Computed values

At the optB88-vdW//rev-vdW-DF2 level, CH$_3$C(C)C(CH$_2$)CH$_3$* → CH$_3$C(C)C(CH)CH$_3$* + H* on Ru(0001) (remark: the same calculation in rev-vdW-DF2 missed its lab check) shows an activation barrier from the adsorbed reactant of 0.27 eV.